compound; symmetry; case; functional; remark; surface energy [J/m²]
Ta3Al2Si4; C2; (201) slab; r²SCAN; -; 2.2
Cu16Hg7RhSi8Te24S8; Cm; (001) slab; r2SCAN+rVV10; -; 0.5
CuSn2Sb3; Cc; (001) slab; RPBE; -; 0.4
Ta5Ge3; I4/mcm; (101) slab; r²SCAN; -; 1.9
LaPdCuSi2; I-4m2; (104) slab; r²SCAN; -; 1.3
Zr2Mn3Ni; R-3m; (11-23) slab; r²SCAN; -; 2.0
CaCu2Sn2; C2/m; (100) slab; r²SCAN; -; 0.8
Zr6Ni16Si7; Fm-3m; (100) slab, no spin; r²SCAN; -; 2.5
GdNi3; R-3m; (0001) slab; r²SCAN; -; 1.6
Tm13In2; P-1; (113) slab; r²SCAN; perhaps lowered by a distortion; 1.0
Ga3AsTe3; Cm; (010) slab; r2SCAN+rVV10; -; 0.5
Cu4Al4(SO4)7(SeO4); Cm; (20-1) slab; r²SCAN; -; 0.4